First-principles data

Calculations on an interstitial Mo atom in α-Al2O3 (space group R-3c, no. 167) (charge +2, spin 1, about S6 symmetry, nucleus: Al with 6 O at 1.79 to 2.13 Å, 2.3 Å from the atom with the most spin, mean of 2 alike) with DD-PBE0 on HSE06 geometries (remark: the isotropic part lacks core polarization) yield an isotropic ²⁷Al hyperfine coupling a of -19.4 MHz and an axial ²⁷Al hyperfine coupling b (A∥ = a + 2b) of 0.55 MHz.
With HSE06, we obtain for Mn on Al's site in wurtzite AlN (space group P63mc) (charge -1, spin 5/2, about C3v symmetry, nucleus: Al with 4 N at 1.84 to 1.91 Å, 3.12 Å from the atom with the most spin, mean of 6 alike) (remark: the isotropic part lacks core polarization) an isotropic ²⁷Al hyperfine coupling a of 2.72 MHz and an axial ²⁷Al hyperfine coupling b (A∥ = a + 2b) of 0.60 MHz.